DFT results

a free-standing (001) film of 6 cation layers cut from tetragonal (P42/nmc) HfO2, indexed on a 3.6 × 3.6 × 5.2 Å cell, with 1 H2O taken up on each face per 25 Å² cell by PBEsol on r2SCAN+rVV10 geometries (remark: not checked against measurements; the film left that phase as it relaxed, and what it became depends on the search) → slab energy in excess of the bulk crystal and free H2O at 0 K, divided by the total area of both surfaces 0.091 J m-2, E_form from bulk monoclinic P21/c and free molecular H2O at 0 K 158.9 meV per cation